DFT results

With PBEsol+U, we obtain for ordered Hf0.5Zr0.25Ti0.25O2 [C222, No. 21] an alloy formation enthalpy from the I-4m2 parent compounds HfTiO4 and HfZrO4 of 5.807 meV per atom.